Simulation summary

ZrB$_{2}$(10$\bar{1}$1) (P6/mmm)/CoSb$_{3}$(110) (Im$\bar{3}$) junction by r²SCAN+rVV10 => shortest distance across 1.97 Å
4H-SiC covered by a-HfMgO$_{3}$ by dielectric-dependent PBE0 (remark: a learned potential made the glass) => calculated insulator gap 6.166 eV
ML SnS$_{2}$ on a Ti(10$\bar{1}$1) electrode by r²SCAN+rVV10 (remark: the sheet didn't stay whole) => unrelaxed work of separation 9.514 J/m², spacing 0.988 Å, work function of the contact 4.126 eV, change of vacuum level on adding the sheet 1.397 eV
tetragonal Cu2ZnGeS4 (110) covered by hexagonal Nd (0001) by r²SCAN+rVV10 (remark: this method failed a lab check: work of separation) => work of separation 3.01 J/m²
Ge covered by a-Ta$_{2}$Zr$_{2}$O$_{9}$ by dielectric-dependent PBE0 (remark: a learned potential made the glass; this method failed its lab check) => calculated insulator gap 5.551 eV
Al$_{2}$O$_{3}$(01$\bar{1}$2) (R$\bar{3}$c)/Mo(100) (Im$\bar{3}$m) junction by r²SCAN+rVV10 (remark: this method missed its lab check) => static permittivity of the film's bulk crystal along the normal 9.78, electronic permittivity of the film's bulk crystal along the normal 3.11
ZnAl$_{2}$S$_{4}$(100) (Fd$\bar{3}$m) covered by CuI(11$\bar{2}$0) (P6$_{3}$mc) by r²SCAN+rVV10 with HSE06 band edges => valence offset (film less substrate) 2.20 eV, conduction offset (film less substrate) 1.38 eV
I4/mmm TiAl3(001) on P-1 Mg2V2O7(001) by r²SCAN+rVV10 with HSE06 band edges (remark: this method failed a lab check: a barrier's change between two metals on one substrate) => electron barrier 0.47 eV, hole barrier 3.76 eV
TiN(001) on Li3PO4(010) (lithiophosphate structure) by r²SCAN+rVV10 (remark: this method failed a lab check: a work of adhesion's change between two substrates) => work of separation 0.63 J/m², work of adhesion (at most twice the metal's surface energy) 0.63 J/m², contact angle 130 degrees
MgSc$_{2}$S$_{4}$(100) (Fd$\bar{3}$m) covered by TmOI(001) (P4/nmm) by r²SCAN+rVV10 with HSE06 band edges (remark: 4f levels left out) => valence offset (film less substrate) 1.22 eV, conduction offset (film less substrate) 2.63 eV
NdOBr(001) (P4/nmm) covered by Ge$_{3}$N$_{4}$(10$\bar{1}$0) (P31c) by r²SCAN+rVV10 with HSE06 band edges (remark: 4f levels left out) => valence offset (film less substrate) 2.07 eV, conduction offset (film less substrate) 0.40 eV
LaS on α-Ga$_{2}$O$_{3}$(0001) by r²SCAN with HSE06 band edges (remark: this method failed its lab check) => electron barrier 0.22 eV, hole barrier 4.40 eV
Fe(110) on YVO4(100) (zircon structure) by r²SCAN+rVV10 with HSE06 band edges => electron barrier 0.42 eV
P63/mmc Mg(0001) on P42/ncm AuI(001) by r²SCAN+rVV10 (remark: this method failed a lab check: work of separation) => work of separation 0.26 J/m²
amorphous SiO$_{2}$/largely crystalline HfO$_{2}$ with an oxide layer whose cations are 75% Po and 25% In by r²SCAN with HSE06's opening (remark: a learned potential made the glass) => calculated slab gap 3.703 eV
YVO$_{4}$(100) (I4$_{1}$/amd) covered by GdVO$_{4}$(100) (I4$_{1}$/amd) by r²SCAN+rVV10 with HSE06 band edges (remark: 4f levels left out) => valence offset (film less substrate) -0.06 eV, conduction offset (film less substrate) -0.05 eV